Simulation summary

1. a-InGaZnO₄ with 6.9 surface OH sites per nm², band of the Ga-O stretch of O bonded to Ga and Si (mixed with the antisymmetric Si-Cl stretch of Cl bonded to Si; the lower in wavenumber of 2 such; one mode per cell) at the reacting site after the step O-H* + O-Si(SiCl3)Cl2* → (O)2Si(SiCl3)Cl* + HCl (earlier: Si2Cl6 binds at O-H and loses Cl as HCl; SiCl3 = trichlorosilyl), 1.2 nm² supercell: r²SCAN+rVV10 (remark: such values missed their lab check in r2SCAN+rVV10; one small patch, and a learned potential made the glass; the product may have lower forms) ω_harm 556 cm^-1, ω_harm (D in place of H) 556 cm^-1
2. pristine Ru(0001), band of the skeletal bend at CH2 bonded to C and two Ru (mixed with the symmetric Ru-C stretch of CH2 bonded to C and two Ru; one mode per cell) at the reacting site after the step Et* → CH2=CH2* + H* (earlier: Et is adsorbed alone), 1.0 nm² supercell: rev-vdW-DF2 (remark: such values missed their lab check in r2SCAN+rVV10; the product may have lower forms) ω_harm 444 cm^-1
3. pristine Mo(110), gain peak (mostly the umbrella of CH3 bonded to three Mo) in the infrared difference spectrum (after less before, reacting groups only, field normal to the surface, 20 cm-1 line width) of the step NMe2* → NMe* + CH3* (earlier: NMe2 is adsorbed alone), 1.1 nm² supercell: r²SCAN+rVV10 (remark: such values missed their lab check in r2SCAN+rVV10; the product may have lower forms) ω_harm 1253 cm^-1
4. zinc-blende InP, interstitial H atom next to substitutional B on the In site, charge +1, C3v symmetry, local vibrational mode: the 4th highest of 10: r2SCAN harmonic vibrational wavenumber 401 cm^-1, harmonic vibrational frequency with the defect's ¹¹B replaced by ¹⁰B 417 cm^-1
5. α-cristobalite SiO2(101) with 4.9 single silanols per nm², band of the bend of OH bonded to Hf and Si (one mode per cell) at the reacting site after the step O-HfI3* + H2O → O-HfI2(OH)* + HI (earlier: HfI4 binds at O-H and loses I as HI), 1.6 nm² cell: rev-vdW-DF2 (remark: such values missed their lab check in r2SCAN+rVV10; the product may have lower forms) ω_harm 1177 cm^-1
6. β-Si3N4(0001) with 6.0 NH2 and 6.0 NH per nm², band of the scissor of NH2 bonded to Hf and Si (3 modes per cell) at the reacting site after the step N-H* + HfBr4 → N-HfBr3* + HBr, 1.5 nm² cell: rev-vdW-DF2 (remark: such values missed their lab check in r2SCAN+rVV10; the product may have lower forms) intensity-weighted harmonic frequency ΣI_iω_i/ΣI_i 1504 cm^-1
7. cubic Y2O3 [Ia-3], interstitial O next to interstitial O, charge 0, C1 symmetry, local vibrational mode: the 2nd highest of 2, mainly a stretch of O-O: HSE06 at r²SCAN's lattice (remark: its lab check passed, but had no case like this) harmonic vibrational wavenumber 1001 cm^-1
8. bare Al(111), band of the antisymmetric Mo-C stretch of C bonded to Mo and O (3 modes per cell) at the reacting site after the step Mo(CO)6 → Mo(CO)5* + CO*, 1.1 nm² cell: rev-vdW-DF2 (remark: such values missed their lab check in r2SCAN+rVV10; the product may have lower forms) intensity-weighted harmonic frequency ΣI_iω_i/ΣI_i 391 cm^-1
9. OH-covered monoclinic HfO₂(-111) (2.3 terminal OH nm⁻², 2.3 bridging OH nm⁻²), band of the antisymmetric deformation of CH3 bonded to C (2 modes per cell) at the reacting site after the step O-H* + Ru(EtCp)(dmpd) → O-Ru(EtCp)* + Hdmpd (dmpd = 2,4-dimethylpentadienyl), 1.3 nm² supercell: rev-vdW-DF2 (remark: such values missed their lab check in r2SCAN+rVV10; the product may have lower forms) intensity-weighted harmonic frequency ΣI_iω_i/ΣI_i 1450 cm^-1
10. otherwise H-terminated 3C-SiC(001)-(2×1), band of the Si-H stretch of SiH bonded to two C and Si (one mode per cell) beside the reacting site before the step C2H2(g) → C2H2* (at the two atoms of one dimer (bare Si and bare Si)), 1.5 nm² supercell: rev-vdW-DF2 ω_harm 2141 cm^-1
11. zinc-blende AlAs [F-43m], vacancy of As next to interstitial H, charge -1, Cs symmetry, local vibrational mode: the 3rd highest of 5, a bend or wag of H across its bonds to Al and Al: RPBE at r²SCAN's lattice harmonic mode frequency ω (64-site supercell, Brillouin zone sampled at one point) 452 cm^-1
12. cubic In₂O₃, interstitial O next to substitutional Hf on the In site, charge -1, C1 symmetry, local vibrational mode: the 5th highest of 5, mostly of atoms other than the defect's O: r2SCAN (remark: its lab check passed, but had no case like this; may lie within the host's longitudinal optical band) harmonic vibrational wavenumber 637 cm^-1, ω_harm (¹⁶O→¹⁸O at defect O) 635 cm^-1
13. rutile GeO2 [P42/mnm], As on Ge's site next to interstitial H, charge 0, C1 symmetry, local vibrational mode: the 2nd highest of 2, a bend or wag of H across its bond to O: PBEsol at r²SCAN's lattice harmonic vibrational wavenumber 1271 cm^-1
14. bare silicon (001) surface with a 2×1 reconstruction, gain peak (mostly the Ge-H stretch of GeH bonded to three Si) in the infrared difference spectrum (after less before, reacting groups only, field normal to the surface, 20 cm-1 line width) of the step H2O(g) → OH* + H* (at the two atoms of one dimer (bare Si and bare Ge)), 2.4 nm² supercell: r²SCAN+rVV10 (remark: the product may have lower forms) ω_harm 2079 cm^-1
15. hydroxylated α-Al₂O₃(0001) slab bearing 15.3 bridging OH per square nanometer of surface, band of the Al-O stretch of OH bonded to two Al (5 modes per cell) at the reacting site before the step O-H* + O-HfCl3* → (O)2HfCl2* + HCl (earlier: HfCl4 binds at O-H and loses Cl as HCl), 1.4 nm² supercell: rev-vdW-DF2 (remark: such values missed their lab check in r2SCAN+rVV10; less sure, as it couples to atoms that were held) intensity-weighted harmonic frequency ΣI_iω_i/ΣI_i 682 cm^-1
16. cubic Sc2O3 [Ia-3], N on O's site, charge +2, C1 symmetry, local vibrational mode: the only one, mainly a stretch of O-N: PBEsol at r²SCAN's lattice (remark: its lab check passed, but had no case like this) harmonic vibrational wavenumber 1059 cm^-1
17. C [Fd-3m], As on C's site next to interstitial C, charge -1, Cs symmetry, local vibrational mode: the 3rd highest of 5 found about its light atoms, mostly of atoms other than the defect's C: RPBE at r²SCAN's lattice (remark: the defect has a further local mode, which wasn't calculated) harmonic vibrational wavenumber 1454 cm^-1
18. pristine Rh(111), band of the symmetric Rh-C stretch of CH bonded to two C and Rh (mixed with the skeletal bend at CH bonded to two C and Rh; 2 modes per cell) at the reacting site after the step RuCp2 → Ru(C5H5)* + C5H5*, 1.0 nm² supercell: rev-vdW-DF2 (remark: such values missed their lab check in r2SCAN+rVV10; the product may have lower forms) intensity-weighted harmonic frequency ΣI_iω_i/ΣI_i 360 cm^-1
19. GaN(10-10) fully covered with Ga–NH₂ and N–H groups (one adsorbate per top-layer Ga or N), band of the antisymmetric C-H stretch of CH3 bonded to Si (6 modes per cell) at the reacting site after the step N-H* + SiMe3(NMe2) → N-SiMe3* + HNMe2, 1.0 nm² supercell: rev-vdW-DF2 (remark: the product may have lower forms) intensity-weighted harmonic frequency ΣI_iω_i/ΣI_i 3010 cm^-1
20. wurtzite AlN [P63mc], Be on Al's site next to S on N's site, charge +1, Cs symmetry, local vibrational mode: the only one: r2SCAN (remark: may lie within the host's longitudinal optical band) harmonic vibrational wavenumber 951 cm^-1